Calculated properties

When BaMgAu₂Ga (I4̄m2, #119) is calculated with BEEF-vdW, the density of states within about 0.2 eV of the Fermi level is 0.511 states/eV per atom.
When a (110)-oriented film of PtNiAl₂ (~8 Å thick, outermost Al replaced by Ti) is calculated with hybrid DFT (HSE06) (remark: doubtful), the density of states within about 0.2 eV of the Fermi level is 0.374 states/eV per atom.
When the MgGa₂Al₂(100) surface (I4/mmm, #139) (6.2 Å thick film) is calculated with rMS-RPBEl, the density of states within about 0.2 eV of the Fermi level is 0.385 states/eV per atom.
When the Ni₄AgAl₅(110) surface (P4/mmm, #123) (6.1 Å thick film) is calculated with hybrid DFT (HSE06), the density of states within about 0.2 eV of the Fermi level is 0.324 states/eV per atom.
When the (001) surface of SrPt4Ga2 (P42/mnm) (8.0 Å film) is calculated with r2SCAN+SOC (remark: doubtful), the density of states within about 0.2 eV of the Fermi level is 0.408 states/eV per atom.
When a (010)-oriented film of Nb₃WMo₂ (film thickness ca. 8 Å, Miller indices {100} referred to the underlying tetragonal lattice) is calculated with DFT (r2SCAN), the density of states within about 0.2 eV of the Fermi level is 0.970 states/eV per atom.
We ran BEEF-vdW on the Ca₂Zn₃Ge(110) surface (Pmc2₁, #26) (11.4 Å thick film) and found that its density of states within about 0.2 eV of the Fermi level is 0.468 states/eV per atom.
When the NbPd₄(100) surface (I4/m, #87) (12.5 Å thick film) is calculated with r2SCAN+rVV10, the density of states within about 0.2 eV of the Fermi level is 0.601 states/eV per atom.
When a (101)-oriented film of Sr₂YCu₃O₆ (film thickness ~11 Å, plane indexed on the ordered lattice) is calculated with hybrid DFT (HSE06), the density of states within about 0.2 eV of the Fermi level is 0.140 states/eV per atom.
We ran hybrid DFT (HSE06) on the CaTaN₂(101̄0) surface (R3̄m, #166) (4.5 Å thick film) and found that its density of states within about 0.2 eV of the Fermi level is 0.237 states/eV per atom.
When SrMg₂PtIn (I4mm, #107) is calculated with r2SCAN+SOC, the density of states within about 0.2 eV of the Fermi level is 0.501 states/eV per atom.
We ran DFT (PBEsol) on the La₂PdAl₂(001) surface (C2/m, #12) (9.2 Å thick film) and found that its density of states within about 0.2 eV of the Fermi level is 1.069 states/eV per atom.
When Ni₅GeAs₂ (Immm, #71) is calculated with DFT (r2SCAN), the density of states within about 0.2 eV of the Fermi level is 0.641 states/eV per atom.
When Mg4In3 (Immm) is calculated with DFT (r2SCAN), the density of states within about 0.2 eV of the Fermi level is 0.375 states/eV per atom.
When the Zr₂MoAu(110) surface (P4/mmm, #123) (9.6 Å thick film) is calculated with LDA (VWN), the density of states within about 0.2 eV of the Fermi level is 0.956 states/eV per atom.
We ran DFT (LDA) on the Sc₄ZrRu₅(110) surface (P4/mmm, #123) (9.0 Å thick film) and found that its density of states within about 0.2 eV of the Fermi level is 1.020 states/eV per atom.
We ran DFT (r2SCAN) on the La₂BiTe(112̄0) surface (R3̄m, #166) (4.6 Å thick film) and found that its density of states within about 0.2 eV of the Fermi level is 0.758 states/eV per atom.
We ran DFT (r2SCAN) on VP4 (C2/m) and found that its density of states within about 0.2 eV of the Fermi level is 0.382 states/eV per atom.
When the Hf₂Nb₂Zn(110) surface (I4/mmm, #139) (9.4 Å thick film) is calculated with vdW-DF2, the density of states within about 0.2 eV of the Fermi level is 1.009 states/eV per atom.
We ran rev-vdW-DF2 on the (101) surface of Sr2Cu (I4/mcm) (7.7 Å film) and found that its density of states within about 0.2 eV of the Fermi level is 0.687 states/eV per atom.
We ran DFT (r2SCAN) on the (001) surface of FeIr2Ni8 (C2/m) (10.9 Å film) and found that its density of states within about 0.2 eV of the Fermi level is 0.894 states/eV per atom, its spin polarisation near the Fermi level is -63.48 % and its largest spin moment on one atom is 3.214 μB.
We ran WC on the YGa₃(111) surface (Pm3̄m, #221) (14.6 Å thick film) and found that its density of states within about 0.2 eV of the Fermi level is 0.373 states/eV per atom.
We ran DFT (PBEsol) on the Ta₃W₄Cr(110) surface (P4/mmm, #123) (6.7 Å thick film) and found that its density of states within about 0.2 eV of the Fermi level is 0.897 states/eV per atom.
We ran PBEsol+SOC on CoPtCu (I4mm, #107) and found that its density of states within about 0.2 eV of the Fermi level is 0.948 states/eV per atom, its largest spin moment on one atom is 1.742 μB and its largest orbital moment on one atom, in size is 0.067 μB.